{"formula": "HCl-modified H-Si(111) (originally one H on each top Si, 3.5 HCl/nm² added)", "case": "recoil ejection of SiH3 from the surface, 3.985 eV center-of-mass recoil of SiH3 along the outward normal, with its Si atom 0.89 Å below the highest atom and 1 Si-Si bond to the substrate, cell area 1.15 nm², T = 0 K, one trajectory", "xc": "r2SCAN molecular dynamics", "perpendicular kinetic energy E⊥ of SiH3 at 10.48 fs [eV]": 3.30, "perpendicular kinetic energy E⊥ of SiH3 at 23.16 fs [eV]": 2.20, "perpendicular kinetic energy E⊥ of SiH3 at 38.56 fs [eV]": 1.28, "perpendicular kinetic energy E⊥ of SiH3 at 60.56 fs [eV]": 0.58, "perpendicular kinetic energy E⊥ of SiH3 at 91.36 fs [eV]": 0.26}